Relaxed structures from a DFT study of Au on Si's site next to interstitial Fe in Si (Fd-3m)

They can include metastable forms, forms that only their symmetry keeps from distorting, and reference structures, such as a clean host or a free molecule. Many lattices were held, and may come from another functional. Learned potentials proposed many of the starting structures, and made any amorphous part.

A supercell with the defect (1 Au, 1 Fe and 215 Si atoms, net moment 3 μB), relaxed in HSE06:
217
Lattice="16.3327 0 0 0 0 16.3327 0 -16.3327 0" pbc="T T T"
Si 0.679 -15.654 0.677
Si 6.13 -15.65 0.679
Si 11.572 -15.652 0.676
Si 3.394 -12.93 0.672
Si 8.85 -12.928 0.673
Si 14.291 -12.931 0.673
Si 0.678 -10.208 0.672
Si 6.123 -10.208 0.677
Si 11.568 -10.205 0.67
Si 3.402 -7.486 0.681
Si 8.846 -7.484 0.678
Si 14.29 -7.485 0.679
Si 0.68 -4.766 0.689
Si 6.125 -4.763 0.683
Si 11.572 -4.761 0.679
Si 3.4 -2.043 0.69
Si 8.853 -2.042 0.683
Si 14.293 -2.042 0.681
Si 4.766 -14.288 2.026
Si 10.213 -14.288 2.034
Si 15.654 -14.287 2.037
Si 2.039 -11.566 2.036
Si 7.488 -11.566 2.034
Si 12.933 -11.561 2.029
Si 4.763 -8.846 2.04
Si 10.212 -8.841 2.035
Si 15.656 -8.833 2.027
Si 2.044 -6.123 2.045
Si 7.485 -6.124 2.042
Si 12.933 -6.112 2.048
Si 4.762 -3.403 2.046
Si 10.211 -3.405 2.044
Si 15.654 -3.396 2.048
Si 2.038 -0.678 2.047
Si 7.479 -0.684 2.033
Si 12.934 -0.676 2.04
Si 14.305 -15.658 3.402
Si 3.414 -15.647 3.388
Si 8.823 -15.637 3.38
Si 0.684 -12.929 3.399
Si 6.117 -12.922 3.389
Si 11.567 -12.915 3.394
Si 3.398 -10.204 3.398
Si 8.845 -10.198 3.392
Si 14.287 -10.178 3.372
Si 0.678 -7.478 3.402
Si 6.123 -7.483 3.402
Si 11.567 -7.475 3.399
Si 3.4 -4.76 3.408
Si 8.847 -4.762 3.405
Si 14.291 -4.741 3.422
Si 0.675 -2.034 3.416
Si 6.122 -2.04 3.404
Si 11.582 -2.045 3.402
Si 2.063 -14.289 4.747
Si 12.936 -14.284 4.735
Si 15.655 -11.521 4.716
Si 10.134 -0.726 4.71
Si 7.468 -14.286 4.753
Si 4.763 -11.562 4.756
Si 10.205 -11.558 4.752
Si 2.039 -8.841 4.76
Si 7.488 -8.839 4.761
Si 12.932 -8.834 4.755
Si 4.759 -6.123 4.764
Si 10.213 -6.115 4.765
Si 15.653 -6.114 4.769
Si 2.039 -3.397 4.771
Si 7.476 -3.409 4.762
Si 12.94 -3.364 4.807
Si 4.757 -0.679 4.762
Si 15.662 -0.66 4.788
Si 11.486 -15.676 6.027
Si 0.706 -15.621 6.116
Si 6.116 -15.649 6.122
Si 3.407 -12.923 6.118
Si 8.823 -12.905 6.1
Si 14.348 -12.897 6.092
Si 0.685 -10.204 6.123
Si 6.117 -10.195 6.116
Si 11.566 -10.199 6.11
Si 3.394 -7.478 6.124
Si 8.849 -7.479 6.123
Si 14.291 -7.479 6.125
Si 6.12 -4.766 6.128
Si 11.572 -4.753 6.133
Si 0.668 -4.744 6.136
Si 8.827 -2.058 6.142
Si 3.396 -2.034 6.133
Si 14.286 -1.962 6.195
Si 15.695 -14.248 7.446
Si 4.757 -14.29 7.485
Si 10.15 -14.273 7.468
Si 2.064 -11.551 7.483
Si 7.468 -11.559 7.48
Si 12.935 -11.54 7.479
Si 4.766 -8.831 7.483
Si 10.212 -8.839 7.482
Si 15.655 -8.842 7.481
Si 2.036 -6.116 7.487
Si 7.486 -6.124 7.486
Si 12.935 -6.117 7.49
Si 4.761 -3.403 7.487
Si 10.199 -3.412 7.496
Si 15.655 -3.373 7.515
Si 2.031 -0.677 7.496
Si 7.471 -0.678 7.486
Si 12.839 -0.613 7.541
Fe 12.788 -14.378 7.573
Si 3.401 -15.654 8.849
Si 0.707 -12.919 8.815
Si 6.116 -12.927 8.843
Si 3.415 -10.193 8.841
Si 8.822 -10.185 8.832
Si 0.68 -7.483 8.848
Si 6.13 -7.485 8.844
Si 11.572 -7.481 8.847
Si 8.837 -15.659 8.853
Au 14.484 -15.734 8.926
Si 11.484 -12.83 8.87
Si 14.305 -10.207 8.852
Si 3.426 -4.787 8.851
Si 8.841 -4.771 8.854
Si 14.292 -4.754 8.852
Si 0.733 -2.076 8.887
Si 6.12 -2.045 8.852
Si 11.542 -2.039 8.86
Si 12.839 -14.342 10.137
Si 2.03 -14.301 10.204
Si 7.472 -14.292 10.205
Si 4.758 -11.568 10.207
Si 15.662 -11.592 10.187
Si 2.038 -8.852 10.204
Si 7.478 -8.839 10.211
Si 12.934 -8.846 10.203
Si 4.773 -6.143 10.213
Si 10.212 -6.124 10.211
Si 15.653 -6.121 10.21
Si 2.082 -3.441 10.218
Si 7.477 -3.411 10.211
Si 12.942 -3.386 10.215
Si 4.759 -0.685 10.212
Si 10.179 -0.695 10.221
Si 10.133 -11.514 10.254
Si 15.749 -0.786 10.31
Si 14.286 -13 11.487
Si 0.732 -15.693 11.601
Si 6.12 -15.658 11.572
Si 11.544 -15.665 11.563
Si 3.396 -12.939 11.56
Si 8.826 -12.947 11.585
Si 0.675 -10.221 11.561
Si 6.122 -10.211 11.567
Si 11.581 -10.207 11.573
Si 3.4 -7.496 11.57
Si 8.853 -7.489 11.569
Si 14.292 -7.486 11.569
Si 0.687 -4.772 11.579
Si 6.126 -4.776 11.575
Si 11.576 -4.756 11.564
Si 3.415 -2.055 11.582
Si 8.828 -2.053 11.58
Si 14.33 -2.084 11.61
Si 4.761 -14.292 12.93
Si 10.2 -14.302 12.938
Si 15.654 -14.32 12.898
Si 2.039 -11.576 12.924
Si 7.476 -11.568 12.937
Si 12.94 -11.612 12.89
Si 4.763 -8.852 12.931
Si 15.653 -8.854 12.923
Si 10.211 -8.849 12.933
Si 2.043 -6.134 12.934
Si 7.492 -6.13 12.933
Si 12.932 -6.123 12.93
Si 4.772 -3.413 12.94
Si 10.21 -3.404 12.931
Si 7.477 -0.685 12.939
Si 12.942 -0.688 12.912
Si 15.655 -3.442 12.969
Si 2.081 -0.691 12.967
Si 3.425 -15.657 14.314
Si 8.841 -15.659 14.297
Si 14.292 -15.658 14.28
Si 0.667 -12.942 14.27
Si 6.12 -12.934 14.293
Si 11.572 -12.939 14.28
Si 3.399 -10.213 14.287
Si 8.847 -10.21 14.289
Si 14.291 -10.229 14.267
Si 0.68 -7.494 14.293
Si 6.125 -7.488 14.29
Si 11.572 -7.485 14.289
Si 3.401 -4.768 14.296
Si 8.851 -4.765 14.293
Si 14.295 -4.788 14.315
Si 0.687 -2.051 14.298
Si 6.125 -2.048 14.303
Si 11.575 -2.037 14.283
Si 2.036 -14.294 15.643
Si 12.935 -14.296 15.644
Si 10.213 -11.571 15.642
Si 15.653 -11.575 15.64
Si 12.934 -8.854 15.639
Si 12.933 -3.402 15.65
Si 15.653 -0.683 15.648
Si 7.487 -14.292 15.651
Si 4.759 -11.57 15.651
Si 2.044 -8.85 15.65
Si 7.485 -8.848 15.651
Si 4.765 -6.127 15.654
Si 10.211 -6.126 15.653
Si 15.656 -6.137 15.665
Si 2.043 -3.407 15.662
Si 7.492 -3.406 15.658
Si 4.773 -0.686 15.67
Si 10.212 -0.684 15.651

A supercell with the defect (1 Au, 1 Fe and 215 Si atoms, net moment 1 μB), relaxed in HSE06:
217
Lattice="16.3327 0 0 0 0 16.3327 0 -16.3327 0" pbc="T T T"
Si 0.678 -15.654 0.679
Si 6.128 -15.651 0.682
Si 11.567 -15.65 0.68
Si 3.4 -12.932 0.68
Si 8.841 -12.926 0.671
Si 14.289 -12.93 0.679
Si 0.678 -10.21 0.679
Si 6.122 -10.208 0.681
Si 11.566 -10.206 0.672
Si 3.4 -7.486 0.683
Si 8.845 -7.486 0.678
Si 14.288 -7.488 0.681
Si 0.683 -4.769 0.689
Si 6.125 -4.763 0.682
Si 11.57 -4.76 0.679
Si 3.407 -2.043 0.687
Si 8.848 -2.04 0.683
Si 14.29 -2.041 0.683
Si 4.763 -14.29 2.041
Si 10.203 -14.284 2.032
Si 15.647 -14.294 2.04
Si 2.041 -11.568 2.04
Si 7.484 -11.569 2.04
Si 12.923 -11.567 2.033
Si 4.762 -8.846 2.042
Si 10.206 -8.847 2.039
Si 15.654 -8.842 2.037
Si 2.044 -6.126 2.049
Si 7.485 -6.124 2.042
Si 12.93 -6.12 2.04
Si 4.766 -3.404 2.046
Si 10.209 -3.4 2.044
Si 15.652 -3.403 2.043
Si 2.039 -0.681 2.042
Si 7.483 -0.681 2.04
Si 12.93 -0.676 2.042
Si 3.399 -15.651 3.401
Si 14.291 -15.654 3.408
Si 8.834 -15.637 3.389
Si 0.679 -12.936 3.398
Si 6.12 -12.927 3.402
Si 11.558 -12.921 3.394
Si 3.399 -10.207 3.403
Si 8.843 -10.206 3.4
Si 14.274 -10.191 3.386
Si 0.679 -7.486 3.406
Si 6.123 -7.485 3.403
Si 11.562 -7.476 3.397
Si 3.403 -4.762 3.408
Si 8.843 -4.757 3.406
Si 14.292 -4.761 3.405
Si 0.679 -2.041 3.404
Si 6.122 -2.038 3.406
Si 11.576 -2.038 3.405
Si 12.924 -14.283 4.736
Si 15.661 -11.537 4.729
Si 10.183 -0.683 4.737
Si 2.038 -14.292 4.767
Si 7.48 -14.286 4.763
Si 4.756 -11.57 4.763
Si 10.204 -11.566 4.76
Si 2.04 -8.847 4.765
Si 7.482 -8.846 4.764
Si 12.921 -8.836 4.759
Si 4.764 -6.124 4.765
Si 10.205 -6.117 4.765
Si 15.652 -6.123 4.766
Si 2.038 -3.401 4.767
Si 7.484 -3.397 4.769
Si 12.935 -3.397 4.77
Si 4.758 -0.678 4.767
Si 15.651 -0.68 4.764
Si 0.667 -15.653 6.128
Si 11.534 -15.655 6.088
Si 6.122 -15.65 6.126
Si 3.397 -12.932 6.127
Si 8.841 -12.922 6.118
Si 14.295 -12.885 6.078
Si 0.679 -10.206 6.13
Si 6.115 -10.205 6.121
Si 11.558 -10.199 6.115
Si 3.401 -7.485 6.125
Si 8.842 -7.48 6.123
Si 14.289 -7.484 6.125
Si 0.676 -4.759 6.128
Si 6.123 -4.761 6.127
Si 11.572 -4.758 6.127
Si 3.394 -2.037 6.13
Si 8.849 -2.037 6.131
Si 14.296 -2.029 6.132
Fe 12.879 -14.224 7.424
Si 15.658 -14.24 7.434
Si 12.886 -0.688 7.44
Si 4.759 -14.292 7.488
Si 10.186 -14.285 7.48
Si 2.038 -11.572 7.488
Si 7.476 -11.565 7.478
Si 12.927 -11.54 7.475
Si 4.759 -8.846 7.486
Si 10.204 -8.839 7.481
Si 15.649 -8.844 7.489
Si 2.041 -6.124 7.485
Si 7.485 -6.121 7.486
Si 12.929 -6.123 7.487
Si 4.762 -3.4 7.487
Si 10.212 -3.398 7.489
Si 15.653 -3.398 7.496
Si 2.031 -0.68 7.495
Si 7.487 -0.675 7.489
Si 3.396 -15.652 8.85
Si 8.855 -15.652 8.85
Si 0.665 -12.933 8.848
Si 6.123 -12.93 8.844
Si 11.536 -12.892 8.849
Si 3.401 -10.21 8.847
Si 8.833 -10.196 8.832
Si 14.292 -10.211 8.849
Si 0.682 -7.484 8.848
Si 6.127 -7.489 8.844
Si 11.567 -7.484 8.847
Si 3.42 -4.781 8.846
Si 8.848 -4.761 8.848
Si 14.291 -4.763 8.848
Si 6.125 -2.039 8.848
Si 11.576 -2.03 8.85
Au 14.373 -15.733 8.928
Si 0.711 -2.076 8.863
Si 2.027 -14.301 10.208
Si 7.484 -14.294 10.203
Si 12.886 -14.244 10.218
Si 4.76 -11.574 10.207
Si 15.651 -11.569 10.208
Si 10.183 -11.544 10.211
Si 2.041 -8.85 10.209
Si 7.483 -8.845 10.209
Si 12.93 -8.846 10.205
Si 4.775 -6.136 10.214
Si 10.209 -6.123 10.208
Si 15.651 -6.127 10.209
Si 2.073 -3.434 10.222
Si 7.487 -3.402 10.208
Si 12.936 -3.399 10.209
Si 4.762 -0.68 10.209
Si 10.209 -0.682 10.208
Si 15.74 -0.777 10.304
Si 0.71 -15.669 11.604
Si 6.124 -15.652 11.568
Si 11.577 -15.658 11.557
Si 3.394 -12.937 11.562
Si 8.851 -12.941 11.563
Si 14.296 -12.935 11.558
Si 0.679 -10.21 11.569
Si 6.126 -10.214 11.566
Si 11.575 -10.209 11.566
Si 3.409 -7.497 11.572
Si 8.849 -7.486 11.566
Si 14.29 -7.488 11.569
Si 0.689 -4.78 11.575
Si 6.131 -4.767 11.57
Si 11.571 -4.761 11.566
Si 14.302 -2.081 11.606
Si 3.416 -2.049 11.576
Si 8.848 -2.042 11.569
Si 4.761 -14.292 12.926
Si 10.213 -14.296 12.927
Si 15.653 -14.299 12.925
Si 2.039 -11.573 12.927
Si 7.49 -11.575 12.925
Si 12.933 -11.575 12.925
Si 4.769 -8.856 12.934
Si 10.209 -8.848 12.927
Si 15.65 -8.85 12.93
Si 2.05 -6.138 12.938
Si 7.491 -6.127 12.931
Si 12.93 -6.125 12.928
Si 4.776 -3.409 12.938
Si 10.209 -3.402 12.928
Si 7.487 -0.68 12.928
Si 12.938 -0.685 12.928
Si 15.669 -3.438 12.962
Si 2.073 -0.697 12.962
Si 3.42 -15.651 14.308
Si 8.848 -15.654 14.289
Si 14.291 -15.652 14.291
Si 0.677 -12.934 14.287
Si 6.124 -12.932 14.286
Si 11.571 -12.933 14.286
Si 3.401 -10.213 14.291
Si 8.848 -10.209 14.286
Si 14.291 -10.211 14.288
Si 0.68 -7.493 14.294
Si 6.126 -7.486 14.291
Si 11.57 -7.487 14.288
Si 3.405 -4.766 14.294
Si 8.85 -4.764 14.291
Si 14.289 -4.782 14.308
Si 0.688 -2.05 14.304
Si 6.133 -2.043 14.295
Si 11.568 -2.039 14.289
Si 7.484 -14.292 15.647
Si 10.207 -11.57 15.645
Si 15.651 -11.572 15.649
Si 7.484 -8.85 15.65
Si 12.93 -8.848 15.646
Si 2.04 -14.293 15.651
Si 12.929 -14.292 15.651
Si 4.763 -11.572 15.652
Si 2.042 -8.851 15.655
Si 4.765 -6.127 15.655
Si 10.21 -6.125 15.651
Si 15.658 -6.135 15.663
Si 2.048 -3.41 15.665
Si 7.491 -3.406 15.656
Si 12.931 -3.4 15.651
Si 4.775 -0.686 15.662
Si 10.208 -0.68 15.653
Si 15.65 -0.683 15.651
